{"compound": "decomposition of adsorbed NH2NH to adsorbed NH2 and adsorbed NH on the Mo(111) surface", "method": "rev-vdW-DF2", "remark": "not checked against measurements", "reaction energy (each species adsorbed separately) [eV]": -1.98}
{"compound": "reaction Ru(cymene)(tmm)* + O* → Ru(cyclo[C(CH(CH3)2)CHCHC(CH2)CHCH])(tmm)* + OH* on Ru(0001)", "system": "cymene: p-cymene, tmm: trimethylenemethane", "method": "optB88-vdW//rev-vdW-DF2", "remark": "this method puts whole depositions too far uphill", "reaction energy (each species adsorbed separately) [eV]": -2.24}
{"compound": "clean (110) facet of W", "system": "reaction [S]* + SiH(NMe2)3 → NMe2* + [S]SiH(NMe2)2* (SiH(NMe2)3 = tris(dimethylamino)silane) at a full inhibitor layer of butanethiol (bound by BuSH → C4H9* + S* + ½ H2; 2.7 per nm²), slab cell with a surface area of 1.48 nm²", "method": "rev-vdW-DF2//r2SCAN+rVV10", "remark": "not checked against measurements", "reaction energy (from the separated reactants to the adsorbed products) [eV]": 1.02}
{"compound": "amorphous Ta2O5 with an areal OH density of 4.7 groups/nm²", "system": "reaction O-HfCl3* + H2O → O-HfCl2(OH)* + HCl (co-reactant's ligand exchange; following O-H* + HfCl4 → O-HfCl3* + HCl; the grafted Hf is bonded to two O and one OH of the surface), lateral cell area of 1.27 nm²", "method": "rev-vdW-DF2//r2SCAN+rVV10", "remark": "not checked against measurements; one patch of a glass that a learned potential made; other bonds change too", "reaction energy (from the separated reactants to the separated products) [eV]": 0.30, "reaction energy (from the separated reactants to the adsorbed products, before desorption) [eV]": -0.15, "desorption energy of the gaseous product [eV]": 0.44}
{"compound": "bare TiN(100)", "system": "reaction Ru(EtCp)(dmpd) → Ru(EtCp)* + dmpd* (Ru(EtCp)(dmpd) = (2,4-dimethylpentadienyl)(ethylcyclopentadienyl)ruthenium) at a full inhibitor layer of bis(dimethylamino)dimethylsilane (bound by SiMe2(NMe2)2 → SiC4H12N* + C2H6N*; 1.1 per nm²), less one molecule per cell,, 1.78 nm² cell", "method": "rev-vdW-DF2//r2SCAN+rVV10", "remark": "not checked against measurements", "reaction energy (from the separated reactants to the adsorbed products) [eV]": -0.92}
{"compound": "α-cristobalite SiO2(101) with 4.9 single silanols per nm²", "system": "reaction Sn-O-H* + Hf(NMe2)4 → Sn-O-Hf(NMe2)3* + HNMe2 (next cycle's ligand exchange; following O-H* + SnCl4 → O-SnCl3* + HCl and then O-SnCl3* + H2O → O-SnCl2(OH)* + HCl and then O-SnCl2(OH)* + H2O → O-SnCl(OH)2* + HCl and then O-SnCl(OH)2* + H2O → O-Sn(OH)3* + HCl; the grafted Sn is bonded to one O and one OH of the surface), 1.63 nm² cell", "method": "RPBE//r2SCAN+rVV10", "remark": "not checked against measurements; other bonds change too", "reaction energy (from the separated reactants to the separated products) [eV]": -0.48, "reaction energy (from the separated reactants to the adsorbed products, before desorption) [eV]": -0.96, "desorption energy of the gaseous product [eV]": 0.48}
{"compound": "CH3N(ads) → CH2N(ads) + H(ads) on Si-terminated IrSi(011) (axes b < a < c)", "method": "rev-vdW-DF2", "remark": "not checked against measurements", "reaction energy (each species adsorbed separately) [eV]": -0.02}
{"compound": "the reaction Ta((CH3)3CNH)(NH3)* → Ta((CH3)3CN)(NH3)* + H* on N-terminated ε-TaN(10-11)", "method": "r2SCAN+rVV10//rev-vdW-DF2", "remark": "this method puts whole depositions too far uphill", "reaction energy (each species adsorbed separately) [eV]": -0.91}
{"compound": "(2×1)-reconstructed Si(100) carrying one F on every dimer atom", "system": "etch step F(g) → F (on its neighbour Si), with the surface's Si-Si parted (the first reaction of F• near the Ge-Si back bond of (*Si)2GeF2; once the site has reacted with 1 F2; Ge in place of the reacting Si atom), A = 1.18 nm² per surface cell", "method": "rev-vdW-DF2//r2SCAN+rVV10", "remark": "not checked against measurements", "reaction energy (from the separated reactants to the product) [eV]": -3.42}
{"compound": "Si0.5Ge0.5(100)-(2×1), with one Cl on each dimer atom", "system": "etch step (*Ge)SiCl3 + *Ge-Cl → *Ge-*Ge + SiCl4(g), where the two that stay were already bonded before the step (SiCl4 leaving, with a neighbour's Cl; once the site has reacted with 2 HCl), at the Si that starts bonded to Cl at 2.03, Cl at 2.03, Cl at 2.04 and Ge at 2.43 Å, whose 2.43 Å bond breaks, 1.22 nm² cell", "method": "RPBE//r2SCAN+rVV10", "remark": "r2SCAN+rVV10 missed its lab check on desorption; includes the strain of a crowded layer; may include the relief of strain in an etched pit; one random arrangement of the alloy", "reaction energy (to the separated products) [eV]": -1.12}
{"compound": "a-TiO2 slab with 4.1 surface OH per nm²", "system": "reaction butanal → C4H7O* + H* (as an enolate), slab cell with a surface area of 1.46 nm²", "method": "optB88-vdW//r2SCAN+rVV10", "remark": "not checked against measurements; one patch of a glass that a learned potential made", "reaction energy (from the separated reactants to the adsorbed products, with the surface annealed) [eV]": -0.61}
{"compound": "loss of one H atom from adsorbed CH2C(O)O to the Rh(211) surface, leaving CHC(O)O* and H*", "method": "rev-vdW-DF2", "remark": "not checked against measurements", "reaction energy (each species adsorbed separately) [eV]": 0.05}
{"compound": "reaction Al(CH3CH(CH2)CH3)2(N(CH3)2)* → Al(CH3CH(CH2)CH3)2* + N(CH3)2* on Al-terminated γ-TiAl(110)", "method": "optB88-vdW//rev-vdW-DF2", "remark": "this method puts whole depositions too far uphill", "reaction energy (each species adsorbed separately) [eV]": 0.10}
{"compound": "(110) surface of niobium carrying 0.8 Cl per nm² on the terrace", "system": "etch step *NbOCl2 + *Cl → NbOCl3(g) (the Nb is an adatom, and takes Cl from the terrace), A = 1.23 nm² per surface cell", "method": "RPBE//r2SCAN+rVV10", "remark": "not checked against measurements", "reaction energy (to the separated products) [eV]": 3.06, "reaction energy (to the adsorbed products, before desorption) [eV]": 0.41, "desorption energy of the gaseous product [eV]": 2.65, "reaction energy (to the adsorbed product in its lowest form found) [eV]": 0.22, "desorption energy of the gaseous product (from its lowest adsorbed form found) [eV]": 2.84}
{"compound": "RuF* dissociation to Ru* and F* on the Al-terminated RuAl(100) surface", "method": "r2SCAN+rVV10//rev-vdW-DF2", "remark": "this method puts whole depositions too far uphill", "reaction energy (each species adsorbed separately) [eV]": -0.74}
{"compound": "a-HfO2 slab with 6.7 surface OH per nm²", "system": "reaction Hf(MeCp)2Me(OMe) → Hf(MeCp)2(OMe)* + Me* (Hf(MeCp)2Me(OMe) = methoxo(methyl)bis(methylcyclopentadienyl)hafnium), slab cell with a surface area of 1.19 nm²", "method": "r2SCAN+rVV10", "remark": "not checked against measurements; one patch of a glass that a learned potential made; other bonds change too", "reaction energy (from the separated reactants to the adsorbed products) [eV]": -0.99}
{"compound": "CH3NCH(ads) → CH3N(ads) + CH(ads) on C54-phase TiSi2(111) with Si termination", "method": "r2SCAN+rVV10//rev-vdW-DF2", "remark": "not checked against measurements", "reaction energy (each species adsorbed separately) [eV]": -0.42}
{"compound": "the reaction Al(dmap)(CH3)* → Al(CH3)* + dmap* on Cu(111)", "system": "dmap: 1-dimethylamino-2-propoxide", "method": "rev-vdW-DF2", "remark": "this method puts whole depositions too far uphill", "reaction energy (each species adsorbed separately) [eV]": 1.04}
{"compound": "amorphous Si3N4 with 4.3 NH2 and 4.3 NH per 100 Å² of surface", "system": "reaction C7H5O2* + H* → PhCOOH at a full inhibitor layer of benzoic acid (bound by PhCOOH + NH2* → C7H5O2* + NH3; 4.3 per nm²), slab cell with a surface area of 1.16 nm²", "method": "optB88-vdW//r2SCAN+rVV10", "remark": "r2SCAN+rVV10 missed its lab check on layers' densities and losses; its edge-sharing tetrahedra may be unusually reactive; one patch of a glass that a learned potential made; other bonds change too; the slab has a lower form", "reaction energy (to the adsorbed products) [eV]": 2.27, "reaction energy (to the separated products) [eV]": 3.58, "desorption energy of the gaseous product [eV]": 1.32}
{"compound": "reaction Mo((CH3)3CN)2(N(CH3)2)2(NH2)* → Mo((CH3)3CN)2(N(CH3)2)2* + NH2* on Mo/N-terminated β-Mo2N(001)", "method": "r2SCAN+rVV10//rev-vdW-DF2", "remark": "this method puts whole depositions too far uphill", "reaction energy (each species adsorbed separately) [eV]": -1.16}